* CoCl2, 2D sheet: HSE06 VBM depth below vacuum 7.75 eV
* Sb6STe8, sheet, +2.4% biaxial strain in its plane: PBE VBM depth below vacuum 5.04 eV
* NiO2, 2D sheet, +3% biaxial strain in its plane: PW91 VBM depth below vacuum 8.08 eV
* SnPbSSe, 2D sheet, +1.5% biaxial strain in its plane: LDA (remark: doubtful) VBM depth below vacuum 5.01 eV